DFT results

VHf2TaC4 (R-3m), (11-20) surface, 7.9 Å film | LDA | E$_{vac}$ − E$_{F}$: 4.1 eV
HfNi2ZnAl4 (I4/mmm) | r²SCAN+rVV10 | density of states N(E) averaged over approximately E$_{F}$ ± 0.4 eV: 0.361 states/eV per atom
Ca$_{3}$Mg$_{3}$In$_{2}$ (10$\bar{1}$0) surface (P$\bar{6}$2m), 20.8-Å-thick slab | PET-OMat-S (machine-learned potential) | surface energy σ: 0.7 J/m2
Hf$_{3}$Ni$_{2}$Zn$_{9}$ (Immm) | r²SCAN | lattice parameter along the a axis: 4.167 Å | b-axis length: 9.141 Å | c: 10.95 Å | D$_{calc}$: 9.882 g/cc | average nearest-neighbour interatomic distance: 2.514 Å | shortest interatomic distance d$_{min}$: 2.444 Å